| formula | theory | remark | result |
|---|---|---|---|
| BaBiO3(111) on As2Se3(010), fit 2 | r2SCAN+rVV10 | - | work of separation per unit area 0.598 J m⁻²; shortest distance across the interface 1.73 Å; dipole-induced potential shift at the interface -0.617 eV |
| Fm-3m NbN(100) on Pbcn MgTe2O5(110) | r2SCAN+rVV10 | this method failed a lab check: work of separation | work of separation per unit area 1.35 J m⁻² |
| Ba2ZrO4(110) on CaCd2Sb2(01-11), fit 2 | r2SCAN+rVV10 | - | work of separation per unit area 0.723 J m⁻²; shortest distance across the interface 2.13 Å; dipole-induced potential shift at the interface -1.37 eV |
| Pm-3m TmTl(110) on Pnma Sr2Si(100) | r2SCAN+rVV10 | this method failed a lab check: work of separation | work of separation per unit area 0.935 J m⁻² |
| NbSe2(0001) on Cu2SnTe3(010) | r2SCAN+rVV10 | - | work of separation per unit area 0.336 J m⁻²; shortest distance across the interface 2.55 Å; contact potential difference 1.25 eV |
| Ta2C(0001) on Cu2O(111) | r2SCAN+rVV10 | this method failed a lab check: work of separation | work of separation per unit area 3.95 J m⁻² |
| body-centered cubic W(100) on MgSe2(100) | r2SCAN+rVV10 | this method failed a lab check: work of separation | work of separation per unit area 2.90 J m⁻² |
| TiTe2(0001) on ZrTe(10-10), fit 2 | r2SCAN+rVV10 | - | work of separation per unit area 0.295 J m⁻²; shortest distance across the interface 3.76 Å; contact potential difference 0.345 eV |
| P-3m1 HfSe2(0001) on Pmn21 Ag3PS4(010) | r2SCAN+rVV10 | - | work of separation per unit area 0.282 J m⁻²; shortest distance across the interface 3.38 Å; dipole-induced potential shift at the interface -0.273 eV |
| TiC(100) on AlP(110) | r2SCAN+rVV10 | this method failed a lab check: work of separation | work of separation per unit area 1.39 J m⁻² |
| trigonal La2O3(0001) on RbErO2(10-14), fit 2 | r2SCAN+rVV10 | - | work of separation per unit area 0.949 J m⁻²; shortest distance across the interface 2.31 Å; dipole-induced potential shift at the interface 1.69 eV |
| TiS2(0001) on CuInSe2(101) | r2SCAN+rVV10 | - | work of separation per unit area 0.325 J m⁻²; shortest distance across the interface 2.22 Å; dipole-induced potential shift at the interface 0.911 eV |
| Hf5Ge3(0001) on CaF2(111) | r2SCAN+rVV10 | this method failed a lab check: work of separation | work of separation per unit area 0.926 J m⁻² |
| Al(111) on Pd4S(110) | r2SCAN+rVV10 | - | work of separation per unit area 4.32 J m⁻²; shortest distance across the interface 2.45 Å; contact potential difference -0.664 eV |
| K2PtCl6(111) on WSe2(0001) | r2SCAN+rVV10 | - | work of separation per unit area 0.296 J m⁻²; shortest distance across the interface 3.69 Å; dipole-induced potential shift at the interface 0.00528 eV |
| NdS(100) on BaB2Se6(001) | r2SCAN+rVV10 | this method failed a lab check: work of separation | work of separation per unit area 1.28 J m⁻² |